crystal	symmetry	case	functional	remark	maximum eigenvalue of the atom's 3×3 on-site Hessian block (all other atoms frozen) [eV/Å²]	self-force constant along the middle principal axis with the rest of the lattice frozen [eV/Å²]	on-site force constant along the softest direction (all other atoms fixed) [eV/Å²]
CuAu-type InGaAs2	-	pair made of an arsenic-site vacancy and a silicon atom occupying a gallium lattice site, In and Ga in alternate (001) planes (the real alloy is mostly random), charge 0, Cs symmetry, atom: the defect's Si, with 3 As as neighbours	DFT-r2SCAN	-	7.22	6.72	6.30
hafnon (hafnium orthosilicate)	-	pair made of a silicon-on-hafnium antisite and an aluminum atom occupying a silicon lattice site, charge -2, C1 symmetry, atom: the defect's Al, with 4 O as neighbours	DFT-r2SCAN	-	44.2	26.8	23.5
wurtzite AlN	P63mc	Si on Al's site next to interstitial N, charge +1, Cs symmetry, atom: the defect's Si, with 4 N as neighbours	DFT-r2SCAN	-	42.3	34.2	30.6
indium(III) phosphide (InP)	-	pair made of hydrogen at an interstitial site and a phosphorus-on-indium antisite, charge +1, C3v symmetry, atom: the defect's P, with 3 P as neighbours	DFT-r2SCAN	further local modes may be missing	9.74	9.73	8.36